| compound | symmetry | functional | magnetic moment [μB per atom] |
|---|---|---|---|
| intermetallic MgIrAl | Pnma | r²SCAN | 0.00 |